DFT results

With DFT-r2SCAN, we obtain for an O atom (bonded to 2 In, 1 Ga and 1 Zn; 3.50 Å from the defect) at an O vacancy (charge 0; the missing O was bonded to 2 In and 1 Ga; nearest metals In at 1.5 Å, In at 2.0 Å, Ga at 2.9 Å, Ga at 3.2 Å and In at 3.2 Å) in low-density amorphous InGaZnO4 (5.53 g/cm³) (remark: not checked against measurements; a learned potential made the glass; with the core hole its sign may differ) an O 1s XPS binding energy shift (initial-state approximation) referenced to the mean of all O sites in the defect-free film of 0.41 eV and an O 1s BE shift (initial state only, same atom, defective minus pristine) of -0.09 eV.